Computed values

crystal & symmetry & system & theory & energy of formation [eV/atom] & expt. \\
\hline
Cu2 Sc7 Te2 & Imm2 & - & r2SCAN & -0.59 & - \\
Mo1 Sc1 Si1 & P4/nmm & - & r2SCAN & -0.59 & - \\
Pd6 Zn1 Zr1 & P4/mmm & - & r2SCAN & -0.61 & - \\
FeAl & Pm-3m & no spin & r2SCAN & -0.07 & FeAl (B2, Pm-3m): formation enthalpy -12.2 kcal/mol \\